Simulation summary

r2SCAN+rVV10 run on a-SiO2 slab with 4.1 surface OH per nm², reaction O-H* + MoO2Cl2 → O-MoO2Cl* + HCl at a full inhibitor layer of dichlorodimethylsilane (bound by SiMe2Cl2 + H* → SiC2H6Cl* + HCl; 2.8 per nm²), less one molecule per cell,, 1.45 nm² cell (remark: not checked against measurements; one patch of a glass that a learned potential made; the slab has a lower form) finished: transition-state energy relative to the separated reactants = 0.22 eV, activation energy from the adsorbed state = 0.92 eV, reaction energy to the adsorbed products, relative to the separated reactants = -0.24 eV, overall energy change of reaction from isolated reactants to isolated products = -0.01 eV